We ran GGA-PBEsol on ScMoC2 (P6_3/mmc) and found that its magnetic moment is 0.0 μB per atom.
We ran r²SCAN on CaCoH3 (Pm-3m) and found that its magnetic moment is 0.0 μB per atom.
We ran r²SCAN+rVV10 on Li2GaB2 (R-3m) and found that its magnetic moment is 0.0 μB per atom.
We ran r²SCAN on CdSnP14 (Pnma) and found that its magnetic moment is 0.0 μB per atom.